Computed values

According to DFT-PBE, Si5C3Ge2 (space group I-4m2, no. 119) (uniaxial strain ε = +1.2% along [001]) has a V/N of 14.2 Å^3/atom.